First-principles data

When the (011) orthorhombic Zr$_{3}$GeC surface (space group Cmcm, No. 63) is calculated with DFT (r2SCAN), the work function is 3.62 eV.
When the (010) monoclinic Fe$_{4}$Co$_{5}$Ge surface (space group C2/m, No. 12) is calculated with DFT (r2SCAN), the work function is 4.85 eV.
We ran DFT (r2SCAN) on the (01$\bar{1}$2) rhombohedral Pd$_{4}$Zn surface (space group R$\bar{3}$m, No. 166) and found that its work function is 4.88 eV.
We ran DFT (r2SCAN) on the (10$\bar{1}$) monoclinic MgZr$_{5}$N$_{6}$ surface (space group C2/m, No. 12) and found that its work function is 1.96 eV.
When the (10$\bar{2}$) monoclinic Ta$_{3}$Nb$_{2}$Ge$_{4}$ surface (space group P2$_{1}$/c, No. 14) is calculated with DFT (r2SCAN), the work function is 4.07 eV.
We ran DFT (r2SCAN) on the (100) β-ThNi$_{2}$P$_{2}$ surface (spin polarization neglected) and found that its work function is 3.97 eV.
We ran DFT (r2SCAN) on the (101) orthorhombic ScNiGe surface (space group Pnma, No. 62) (spin polarization neglected) and found that its work function is 3.47 eV.
When the (105) tetragonal ordered W$_{0.4}$Mo$_{0.6}$ surface (space group I4/mmm, No. 139) is calculated with DFT (r2SCAN), the work function is 4.68 eV.
When the (001) surface of Gd2CoAl4Ge2 (space group I4/mmm) is calculated with DFT (r2SCAN), the work function is 2.52 eV.
We ran DFT (r2SCAN) on the (11$\bar{2}$1) hexagonal BaAg$_{3}$Cd$_{2}$ surface (space group P6/mmm, No. 191) and found that its work function is 3.28 eV.
We ran DFT (r2SCAN) on the (101) orthorhombic Sc$_{2}$W$_{3}$Si$_{4}$ surface (space group Pnma, No. 62) and found that its work function is 3.76 eV.
We ran DFT (r2SCAN) on the (0001) hexagonal Zr$_{4}$GaC$_{2}$ surface (space group P6$_{3}$/mmc, No. 194) and found that its work function is 4.52 eV.
We ran DFT (r2SCAN) on the (111) tetragonal ScPt$_{5}$Ge surface (space group P4/mmm, No. 123) and found that its work function is 4.92 eV.
We ran r2SCAN+rVV10 on the (10$\bar{1}$1) NiAs-type titanium arsenide surface and found that its work function is 3.23 eV.
When the (103) tetragonal RuAl$_{4}$ surface (space group P$\bar{4}$2$_{1}$c, No. 114) is calculated with DFT (r2SCAN), the work function is 4.21 eV.
We ran DFT (r2SCAN) on the (103) surface of Nb5W3 (space group P4/mmm) and found that its work function is 4.40 eV.
When the (011) orthorhombic ScPdZn surface (space group Cmcm, No. 63) is calculated with DFT (r2SCAN), the work function is 3.62 eV.
We ran DFT (r2SCAN) on the (0 0 1) Ga₄Co₉Nd surface (space group I4/mcm) and found that its work function is 3.59 eV.
When the (201) tetragonal Sc$_{2}$Au$_{2}$Sn surface (space group P4/mbm, No. 127) is calculated with r2SCAN+rVV10, the work function is 3.75 eV.
When the (100) cubic Hf$_{6}$Pd$_{7}$Al$_{16}$ surface (space group Fm$\bar{3}$m, No. 225) is calculated with DFT (r2SCAN), the work function is 4.40 eV.
We ran r2SCAN+rVV10 on the (10-17) surface of Ca2Pd3Cu (space group R-3m) and found that its work function is 3.27 eV.
We ran r2SCAN+rVV10 on the (331) surface of Sc2OsAu (space group Fm-3m) and found that its work function is 3.82 eV.
When the (103) surface of Ca2Pt3Sn5 (space group Pnma) is calculated with DFT (r2SCAN), the work function is 3.88 eV.
When the (110) orthorhombic VRh surface (space group Cmmm, No. 65) is calculated with DFT (r2SCAN), the work function is 4.71 eV.
We ran DFT (r2SCAN) on the (210) tetragonal pentavanadium trisilicide surface (space group I4/mcm, No. 140) and found that its work function is 4.34 eV.
When the (010) monoclinic Rh$_{2}$SnAs surface (space group P2$_{1}$/c, No. 14) is calculated with DFT (r2SCAN), the work function is 4.62 eV.
We ran DFT (r2SCAN) on the (001) monoclinic Sc$_{3}$Pt$_{4}$Al$_{7}$ surface (space group C2/m, No. 12) and found that its work function is 4.31 eV.
We ran DFT (r2SCAN) on the (01-18) surface of ZrTi3N4 (space group R-3m) and found that its work function is 2.57 eV.
We ran RPBE on the (001) monoclinic Ce$_{2}$Ni$_{5}$B$_{4}$ surface (space group C2/m, No. 12) (spin polarization neglected) and found that its work function is 2.72 eV.
We ran DFT (r2SCAN) on the (100) orthorhombic Sc$_{2}$Pd$_{5}$Ge$_{3}$ surface (space group Cmc2$_{1}$, No. 36) and found that its work function is 4.32 eV.
We ran DFT (r2SCAN) on the (100) tetragonal Pt$_{8}$Ge surface (space group I4/mmm, No. 139) and found that its work function is 5.28 eV.
When the (201) tetragonal Nb$_{3}$Si$_{2}$ surface (space group P4/mbm, No. 127) is calculated with DFT (r2SCAN), the work function is 4.46 eV.